magnesium gallium germanide Mg5Ga4Ge (space group P4/mmm) / r²SCAN / energy of formation -0.1 eV/atom
Ca2SnO2S2 (space group C2/m) / r²SCAN / elastic constant (C11) 100 GPa / elastic constant (C12) 22.7 GPa / elastic constant (C13) 60.3 GPa / elastic constant (C22) 137 GPa / elastic constant (C23) 45.6 GPa / elastic constant (C33) 112 GPa
intermetallic LaMgAgAu (space group F-43m) / r²SCAN / permittivity at 633 nm (ε1) -9.0 / permittivity at 633 nm (ε2) 9.2
intermetallic LuNi4Au (space group F-43m) / r²SCAN / reflectance (450 nm) 59 % / reflectance (550 nm) 64 % / reflectance (633 nm) 67 % / reflectance (650 nm) 67 %
intermetallic ScTaAg (space group P4/nmm) / r²SCAN / mean Bader basin volume (Sc) 11.7 Å³ / mean Bader basin volume (Ta) 23.0 Å³ / mean Bader basin volume (Ag) 23.3 Å³
Ag2CuGeS4 (space group I-4) / r²SCAN / bulk modulus 70 GPa
potassium nickel neptunium sulfide KNiNpS3 (space group Cmcm) / r2SCAN shifted to the HSE06 gap / calculated onset above band gap 0.14 eV / onset of direct absorption at 10 per μm 2.03 eV / efficiency of an ideal solar cell 0.5 μm thick by direct absorption 21.5 %
magnesium rhodium iridium germanide Mg4RhIrGe2 (space group P-6m2) / r²SCAN / elastic constant (C11) 225 GPa / elastic constant (C12) 111 GPa / elastic constant (C13) 45.7 GPa / elastic constant (C33) 135 GPa / elastic constant (C44) 61.3 GPa
intermetallic Zr2Fe3Ir (space group R-3m) / r²SCAN / sizes of spin moments (with spin-orbit coupling, Zr) 0.49 μB / sizes of spin moments (with spin-orbit coupling, Fe) 2.72 μB / sizes of spin moments (with spin-orbit coupling, Ir) 0.39 μB / net spin moment (with spin-orbit coupling) 6.64 μB per formula unit
intermetallic HfPd3Ga2 (space group P-3m1) / r²SCAN / states at Fermi level with spin-orbit coupling 0.39 per eV per atom
ruthenium aluminum antimonide Ru2AlSb (space group Fm-3m) / r²SCAN / wavelength (dip in reflectance) 400 nm / reflectance (dip in reflectance) 43 %
Na5IBr4 (space group I4/mmm) / r2SCAN+rVV10 / nearest neighbours (Na–Br) 2.90 Å / nearest neighbours (Na–I) 3.01 Å
intermetallic La2PtGa2 (space group C2/m) / r²SCAN / mean Bader basin volume (La) 24.1 Å³ / mean Bader basin volume (Pt) 28.3 Å³ / mean Bader basin volume (Ga) 24.5 Å³
Zr3CoSi3 (space group C2/m) / r²SCAN / elastic constant (C44) 128 GPa / elastic constant (C55) 97.7 GPa / elastic constant (C66) 107 GPa / elastic constant (C15) -4.3 GPa / elastic constant (C25) 5.0 GPa / elastic constant (C35) 5.8 GPa
SrPd2Si (space group Cmcm) / r²SCAN / energy of formation -0.8 eV/atom
intermetallic PdPtCu4 (space group F-43m) / r²SCAN / unscreened plasma energy of free electrons 6.28 eV / lowest plasmon 7.32 eV / plasmonic quality −ε1/ε2 at 633 nm 0.39 / sunlight absorbed by an opaque piece 34 % / daylight through a 10 nm film 19 % / mean interband ε2 from 800 to 2500 nm 19
intermetallic Ta2MnRu (space group P4/mmm) / r²SCAN (remark: metallic, and in good metals electrons carry most of the heat) / bulk over shear modulus 2.34 / longitudinal sound speed 5.37 km/s / transverse sound speed 2.80 km/s / mean sound speed 3.13 km/s / Debye temperature 379 K / minimum lattice thermal conductivity 1.0 W/(m K)
Pt2Au3 (space group R-3m) / r²SCAN / interband ε2 (3 eV) 9.3 / interband ε2 (5 eV) 5.1
CaCu2GeS4 (space group I-42m) / r2SCAN + SOC / valence spin splitting 10 meV / valence spin splitting coefficient α 0.17 eV Å / conduction spin splitting 0.00 meV
intermetallic La2Ag6In (space group P-3m1) / r²SCAN / volume 23 Å³/atom
Pb2SeI2 (space group R-3m) / r2SCAN+rVV10 / energy above hull 8 meV/atom / cohesive energy 3.06 eV/atom / density 6.80 g/cm³ / formation energy with spin-orbit coupling -0.604 eV/atom
C11H7NO6 (space group P-1) / r2SCAN+rVV10 / distance to the next valence band 0.24 eV
Ba2PdPt4Ga3 (space group P-4m2) / r²SCAN / permittivity at 633 nm (ε1) -2.0 / permittivity at 633 nm (ε2) 15
Y6AuTe3S2 (space group C2/m) / r2SCAN+rVV10 / energy of formation -1.7 eV/atom